DFT results

orthorhombic AuZnIn2 (space group Amm2)
functional: DFT (r2SCAN)
average Au Bader charge: -0.97 e
average Zn Bader charge: 0.02 e
average In Bader charge: 0.48 e

ZnMnPa2O8 (space group C2)
functional: r2SCAN shifted to the HSE06 gap
RI at 589 nm (20° from the c axis): 2.48
refractive index nb at 589 nm: 2.48
n(589 nm) at 20° from the a axis: 2.57

CuAu2Al2 (space group Pmmn)
functional: DFT (r2SCAN)
average Cu Bader charge: 0.20 e
average Au Bader charge: -1.98 e
average Al Bader charge: 1.87 e

hilgardite-1A (Ca2B5O9Cl·H2O) (space group P1)
functional: DFT (r2SCAN)
conduction-band density-of-states effective mass: 0.59 m_e
NC (300 K): 1.1e+19 cm^-3
energy offset of the second conduction band from the first: 1.00 eV
mh*: 4.9 m_e
hole density-of-states effective mass: 9.4 m_e
VB effective density of states at 300 K: 7.2e+20 cm^-3

Zr2TiGa (space group P4/mmm)
functional: DFT (r2SCAN)
absorptive part ε2 of the interband dielectric function averaged from 800 to 2500 nm: 40

monoclinic VPt8Zn2 (space group C2/m)
functional: DFT (r2SCAN)
calculated electronic band gap: 0.00 eV

Pt2AuB2 (space group I4/mmm)
functional: DFT (r2SCAN)
average Bader volume of Pt: 17.3 Å3
average Bader volume of Au: 18.5 Å3
average Bader volume of B: 5.5 Å3

monoclinic Zr3Co2Si7 (space group P2/m)
functional: DFT (r2SCAN)
real part of the dielectric function at 633 nm: -1.5
imaginary dielectric function ε2(633 nm): 27

monoclinic AcNpN2I (space group P21/m)
functional: r2SCAN+rVV10
cell volume per atom: 25.2 Å³ per atom

cubic MoO3
functional: DFT (r2SCAN)
elastic constant C11: 594 GPa
elastic constant C12: 50.6 GPa
elastic constant C44: 68.7 GPa

rhombohedral CoIr2Pd (space group R-3m)
functional: DFT (r2SCAN)
DOS(EF) (with SOC): 1.16 per eV per atom

C18H12CuIN6S2 (space group P-1)
functional: r2SCAN+rVV10
B0: 12 GPa